Calculated properties

[PBE+D3(BJ)] Zr2SSeTe2 (P3m1, No. 156): cell length a = 3.737 Å, c-axis lattice parameter = 12.97 Å
[GGA-PBE] YSc2N3 (C2/m), C substituting for N (site 3 of 4), 1 in 12: cell length a = 17.16 Å, cell parameter along the b axis = 3.298 Å, c-axis lattice parameter = 5.723 Å, average bond length at the dopant site (6 nearest neighbors) = 2.366 Å, relative change in volume per atom = 0.855 %
[GGA-PBEsol] CuAu-ordered AlInAs2: cell length a = 4.158 Å, c-axis lattice parameter = 5.874 Å
[GGA-PBEsol] Ga3AsSb2 (P3m1): cell length a = 4.223 Å, c-axis lattice parameter = 10.34 Å, density ρ = 5.489 g/cc, mean distance to the closest neighbouring atom = 2.547 Å, separation of the closest pair of atoms = 2.454 Å
[GGA-PBEsol] NbP (P-6m2), Cr substituting for Nb, under +1.5% of biaxial strain in the (0001) plane, 25% Cr: cell length a = 3.340 Å, c-axis lattice parameter = 3.163 Å, average bond length at the dopant site (6 nearest neighbors) = 2.458 Å, relative change in volume per atom = -3.652 %
[GGA-PBE] SnPb3S4 (P4/mmm, No. 123), iodine incorporated on the sulfur sublattice (I_S) (next to 6 Pb), x_I = 12.5%: cell length a = 4.322 Å, c-axis lattice parameter = 12.10 Å, average bond length at the dopant site (6 nearest neighbors) = 3.167 Å, relative change in volume per atom = 6.131 %
[GGA-PBE] In2ScYN4 (R-3m, No. 166): cell length a = 3.366 Å, c-axis lattice parameter = 31.95 Å
[GGA-PBEsol] La2O3 (P-3m1, No. 164), nitrogen incorporated on the oxygen sublattice (N_O) (6-fold site), biaxial ε∥ = -1% on (0001), doping level 1/18: cell length a = 3.866 Å, c-axis lattice parameter = 6.143 Å, average bond length at the dopant site (6 nearest neighbors) = 2.722 Å, relative change in volume per atom = 0.474 %
[GGA-PBE] GeSi2N4 (P21/m): cell length a = 7.793 Å, cell parameter along the b axis = 2.985 Å, c-axis lattice parameter = 7.824 Å
[GGA-PBEsol] Al2In2Na3K (P-4m2, No. 115), lead incorporated on the indium sublattice (Pb_In) (site 2 of 2), 1 of 8 replaced: cell length a = 5.143 Å, c-axis lattice parameter = 7.349 Å, average bond length at the dopant site (8 nearest neighbors) = 3.267 Å, relative change in volume per atom = 1.021 %
[LDA] Mg2Cd2S3Se (Pmm2, No. 25), bismuth incorporated on the magnesium sublattice (Bi_Mg) (next to 4 S), x_Bi = 12.5%: cell length a = 4.174 Å, cell parameter along the b axis = 4.137 Å, c-axis lattice parameter = 11.29 Å, average bond length at the dopant site (4 nearest neighbors) = 2.736 Å, relative change in volume per atom = 2.515 %
[r²SCAN] AlSc3N4 (R-3m, No. 166), germanium incorporated on the aluminum sublattice (Ge_Al), 1 of 4 replaced: cell length a = 3.112 Å, c-axis lattice parameter = 30.53 Å, average bond length at the dopant site (6 nearest neighbors) = 2.106 Å, relative change in volume per atom = 0.117 %